Simulation summary

At the mBEEF level, tetragonal Fe5 Ge1 Si2 (No. 139) (remark: doubtful: it includes the strain energy of another functional's geometry) shows an energy of formation of -0.2 eV per atom. At the r2SCAN+D3(BJ)-ATM level, the ullmannite-type IrBiSe(001) surface (9.4 Å thick film) shows an electron affinity of 4.6 eV. At the SCAN+rVV10 level, the (110) surface of Pt8Sb (I4/mmm) (11.9 Å film) shows a density of states within about 0.2 eV of the Fermi level of 1.061 states/eV per atom. At the r²SCAN level, the monoclinic ordered Mg₀.₅Cd₀.₅S₀.₂₅Te₀.₇₅(010) surface (No. 8) (8.9 Å thick film) shows an electron affinity of 3.5 eV. At the HSE06 level, the (010) surface of Ba2CaAg2S4 (C2/m) (6.1 Å film) shows a surface energy of 0.9 J/m². According to LDA, a neutral S vacancy in Tl3TaS3Se (R3m) (32-atom cell, from the pure elements) (remark: doubtful: it includes the strain energy of another functional's geometry) has a defect formation energy of 4.5 eV. At the PBEsol level, Pb_In in cubic Au1 Cu4 In1 (No. 216) (1-in-4 replacement) shows a density of states within about 0.4 eV of the Fermi level of 0.350 states/eV per atom. According to r2SCAN+SOC, hexagonal Ba1 Pd6 Si4 (No. 187) has a density of states within about 0.4 eV of the Fermi level of 0.388 states/eV per atom.